Calculated properties

According to PBE, CaCu5-type Co5La (P6/mmm) (+2% (0001) biaxial strain, out-of-plane dimension fixed) (remark: doubtful) has an energy relative to the unstrained cell of 9.023 meV/atom.